Calculated properties

corundum-type gallia, Al interstitial defect, charge +3, no free-carrier scattering, 1e20 defects/cm³ by HSE06 (partly with r2SCAN force constants) + T-matrix and Boltzmann transport (remark: the same calculation in r2SCAN missed its lab check on dopants that give free carriers; the defect's scattering is probably a little low) -> mean phonon relaxation rate due to defect scattering at 1.5 THz 13 ns⁻¹, mean phonon relaxation rate due to defect scattering at 2 THz 46 ns⁻¹, mean phonon relaxation rate due to defect scattering at 3 THz 300 ns⁻¹, mean phonon relaxation rate due to defect scattering at 4 THz 180 ns⁻¹, mean phonon relaxation rate due to defect scattering at 6 THz 170 ns⁻¹, mean phonon relaxation rate due to defect scattering at 8 THz 230 ns⁻¹
β-trisilicon tetranitride, Cd substitutional on Si, charge -2, no free-carrier scattering, 1e20 defects/cm³ by HSE06 (partly with r2SCAN force constants) + T-matrix and Boltzmann transport (remark: the same calculation in r2SCAN missed its lab check on dopants that give free carriers; the defect's scattering is probably a little low; this method makes the pure crystal's conductivity far too high) -> mean phonon relaxation rate due to defect scattering at 2 THz 15 ns⁻¹, mean phonon relaxation rate due to defect scattering at 3 THz 330 ns⁻¹, mean phonon relaxation rate due to defect scattering at 4 THz 310 ns⁻¹, mean phonon relaxation rate due to defect scattering at 6 THz 220 ns⁻¹, mean phonon relaxation rate due to defect scattering at 8 THz 190 ns⁻¹, mean phonon relaxation rate due to defect scattering at 12 THz 160 ns⁻¹
rutile germanium oxide (P4$_{2}$/mnm), H interstitial defect, charge +1, no free-carrier scattering, 1e20 defects/cm³ by HSE06 (partly with r2SCAN force constants) + T-matrix and Boltzmann transport (remark: the same calculation in r2SCAN missed its lab check on dopants that give free carriers; the defect's scattering is probably a little low) -> mean phonon relaxation rate due to defect scattering at 1.5 THz 0.11 ns⁻¹, mean phonon relaxation rate due to defect scattering at 2 THz 0.33 ns⁻¹, mean phonon relaxation rate due to defect scattering at 3 THz 1.9 ns⁻¹, mean phonon relaxation rate due to defect scattering at 4 THz 8.5 ns⁻¹, mean phonon relaxation rate due to defect scattering at 6 THz 29 ns⁻¹, mean phonon relaxation rate due to defect scattering at 8 THz 31 ns⁻¹
wurtzite gallium(III) nitride, Pd substitutional on Ga, neutral, 3 unpaired electrons, 1e20 defects/cm³ by PBEsol (partly with r2SCAN force constants) + T-matrix and Boltzmann transport (remark: the same calculation in r2SCAN missed its lab check; leaves out scattering by the defect's spin or reorientation) -> mean phonon relaxation rate due to defect scattering at 1 THz 0.066 ns⁻¹, mean phonon relaxation rate due to defect scattering at 1.5 THz 0.49 ns⁻¹, mean phonon relaxation rate due to defect scattering at 2 THz 3.1 ns⁻¹, mean phonon relaxation rate due to defect scattering at 3 THz 180 ns⁻¹, mean phonon relaxation rate due to defect scattering at 4 THz 46 ns⁻¹, mean phonon relaxation rate due to defect scattering at 6 THz 48 ns⁻¹
4H-SiC (P63mc), Ta on C's site, 4H polytype, quasi-cubic (k) C site, charge +3, Ta relaxed off the site, like an interstitial beside a vacancy, no free-carrier scattering, 1e20 defects/cm³ by PBEsol (partly with r2SCAN force constants) + T-matrix and Boltzmann transport (remark: the same calculation in r2SCAN missed its lab check on dopants that give free carriers; the defect's scattering is probably a little low; from a small supercell, whose images affect the defect strongly) -> mean phonon relaxation rate due to defect scattering at 2 THz 6.6 ns⁻¹, mean phonon relaxation rate due to defect scattering at 3 THz 240 ns⁻¹, mean phonon relaxation rate due to defect scattering at 4 THz 580 ns⁻¹, mean phonon relaxation rate due to defect scattering at 6 THz 290 ns⁻¹, mean phonon relaxation rate due to defect scattering at 8 THz 210 ns⁻¹, mean phonon relaxation rate due to defect scattering at 12 THz 240 ns⁻¹
ZnInGaO4 (R3m), Fe on In's site, ordered model, neutral, 5 unpaired electrons, 1e20 defects/cm³ by PBEsol (partly with r2SCAN force constants) + T-matrix and Boltzmann transport (remark: the same calculation in r2SCAN missed its lab check; leaves out scattering by the defect's spin or reorientation; the real, disordered material conducts heat much less well) -> mean phonon relaxation rate due to defect scattering at 3 THz 21 ns⁻¹
zinc-blende GeSi, Ag substitutional on Ge, ordered model, charge -1, no free-carrier scattering, 1e20 defects/cm³ by r2SCAN + T-matrix and Boltzmann transport (remark: this method missed its lab check on dopants that give free carriers; rough, as its electronic state depends on the k-points; the real, disordered material conducts heat much less well; sensitive to a small gap between the defect's levels) -> mean phonon relaxation rate due to defect scattering at 0.5 THz 0.15 ns⁻¹, mean phonon relaxation rate due to defect scattering at 1 THz 3.5 ns⁻¹, mean phonon relaxation rate due to defect scattering at 1.5 THz 49 ns⁻¹, mean phonon relaxation rate due to defect scattering at 2 THz 240 ns⁻¹, mean phonon relaxation rate due to defect scattering at 3 THz 110 ns⁻¹, mean phonon relaxation rate due to defect scattering at 4 THz 78 ns⁻¹
zinc-blende indium(III) phosphide (F-43m), Cl substitutional on P, neutral, Cl relaxed off the site, like an interstitial beside a vacancy, 1e20 defects/cm³ by HSE06 (partly with r2SCAN force constants) + T-matrix and Boltzmann transport (remark: the same calculation in r2SCAN missed its lab check; rough, as an atom is too loosely held to be harmonic) -> mean phonon relaxation rate due to defect scattering at 0.5 THz 0.97 ns⁻¹, mean phonon relaxation rate due to defect scattering at 1 THz 98 ns⁻¹, mean phonon relaxation rate due to defect scattering at 1.5 THz 140 ns⁻¹, mean phonon relaxation rate due to defect scattering at 2 THz 68 ns⁻¹, mean phonon relaxation rate due to defect scattering at 3 THz 64 ns⁻¹
sphalerite zinc(II) selenide, Ga substitutional on Zn, charge +1, no free-carrier scattering, 1e20 defects/cm³ by r2SCAN + T-matrix and Boltzmann transport (remark: this method missed its lab check on dopants that give free carriers; the defect's scattering is probably a little low) -> mean phonon relaxation rate due to defect scattering at 0.5 THz 0.0079 ns⁻¹, mean phonon relaxation rate due to defect scattering at 1 THz 0.13 ns⁻¹, mean phonon relaxation rate due to defect scattering at 1.5 THz 1.2 ns⁻¹, mean phonon relaxation rate due to defect scattering at 2 THz 13 ns⁻¹, mean phonon relaxation rate due to defect scattering at 3 THz 22 ns⁻¹
diamond cubic elemental silicon, I at a substitutional site, charge +2, 1 unpaired electron, no free-carrier scattering, 1e20 defects/cm³ by PBEsol (partly with r2SCAN force constants) + T-matrix and Boltzmann transport (remark: the same calculation in r2SCAN missed its lab check on dopants that give free carriers; leaves out scattering by the defect's spin or reorientation; from a small supercell, whose images affect the defect strongly) -> mean phonon relaxation rate due to defect scattering at 1 THz 1.3 ns⁻¹, mean phonon relaxation rate due to defect scattering at 1.5 THz 18 ns⁻¹, mean phonon relaxation rate due to defect scattering at 2 THz 610 ns⁻¹, mean phonon relaxation rate due to defect scattering at 3 THz 120 ns⁻¹, mean phonon relaxation rate due to defect scattering at 4 THz 150 ns⁻¹, mean phonon relaxation rate due to defect scattering at 6 THz 110 ns⁻¹
zinc-blende aluminium antimonide, Ge substitutional on Al, charge -1, Ge relaxed off the site, like an interstitial beside a vacancy, no free-carrier scattering, 1e20 defects/cm³ by r2SCAN + T-matrix and Boltzmann transport (remark: this method missed its lab check on dopants that give free carriers; the defect's scattering is probably a little low) -> mean phonon relaxation rate due to defect scattering at 0.5 THz 0.16 ns⁻¹, mean phonon relaxation rate due to defect scattering at 1 THz 5.2 ns⁻¹, mean phonon relaxation rate due to defect scattering at 1.5 THz 110 ns⁻¹, mean phonon relaxation rate due to defect scattering at 2 THz 93 ns⁻¹, mean phonon relaxation rate due to defect scattering at 3 THz 71 ns⁻¹
wurtzite zinc(II) oxide (P6$_{3}$mc), Na interstitial defect, charge +1, no free-carrier scattering, 1e20 defects/cm³ by PBEsol (partly with r2SCAN force constants) + T-matrix and Boltzmann transport (remark: the same calculation in r2SCAN missed its lab check on dopants that give free carriers; the defect's scattering is probably a little low; the longest shear waves are probably too slow) -> mean phonon relaxation rate due to defect scattering at 0.5 THz 0.042 ns⁻¹, mean phonon relaxation rate due to defect scattering at 1 THz 0.62 ns⁻¹
monoclinic zirconium oxide (P2$_{1}$/c), H interstitial defect, charge +1, no free-carrier scattering, 1e20 defects/cm³ by HSE06 (partly with r2SCAN force constants) + T-matrix and Boltzmann transport (remark: the same calculation in r2SCAN missed its lab check on dopants that give free carriers; the defect's scattering is probably a little low; the host's anharmonic force constants fit less well than usual) -> mean phonon relaxation rate due to defect scattering at 1.5 THz 0.31 ns⁻¹, mean phonon relaxation rate due to defect scattering at 2 THz 0.88 ns⁻¹, mean phonon relaxation rate due to defect scattering at 4 THz 25 ns⁻¹, mean phonon relaxation rate due to defect scattering at 6 THz 41 ns⁻¹, mean phonon relaxation rate due to defect scattering at 8 THz 60 ns⁻¹
wurtzite AlN (P63mc), interstitial As, neutral, 1 unpaired electron, 1e20 defects/cm³ by PBEsol (partly with r2SCAN force constants) + T-matrix and Boltzmann transport (remark: the same calculation in r2SCAN missed its lab check; leaves out scattering by the defect's spin or reorientation) -> mean phonon relaxation rate due to defect scattering at 2 THz 5.8 ns⁻¹, mean phonon relaxation rate due to defect scattering at 3 THz 400 ns⁻¹, mean phonon relaxation rate due to defect scattering at 4 THz 180 ns⁻¹, mean phonon relaxation rate due to defect scattering at 6 THz 180 ns⁻¹, mean phonon relaxation rate due to defect scattering at 8 THz 190 ns⁻¹, mean phonon relaxation rate due to defect scattering at 12 THz 180 ns⁻¹
cubic gallium(III) arsenide, Zr substitutional on Ga, neutral, 1 unpaired electron, 1e20 defects/cm³ by HSE06 (partly with r2SCAN force constants) + T-matrix and Boltzmann transport (remark: the same calculation in r2SCAN missed its lab check; leaves out scattering by the defect's spin or reorientation; from a small supercell, whose images affect the defect strongly) -> mean phonon relaxation rate due to defect scattering at 0.5 THz 0.60 ns⁻¹, mean phonon relaxation rate due to defect scattering at 1 THz 27 ns⁻¹, mean phonon relaxation rate due to defect scattering at 1.5 THz 120 ns⁻¹, mean phonon relaxation rate due to defect scattering at 2 THz 110 ns⁻¹, mean phonon relaxation rate due to defect scattering at 3 THz 44 ns⁻¹, mean phonon relaxation rate due to defect scattering at 4 THz 4.3 ns⁻¹